Simulation summary

With hybrid DFT (HSE06), we obtain for CsNaMg2AsP [Imm2] (remark: doubtful: it includes the strain energy of another functional's geometry) an energy relative to the composition-weighted average of CsNaMg2P2 and CsNaMg2As2 in their P4mm forms of 0.900 meV atom⁻¹.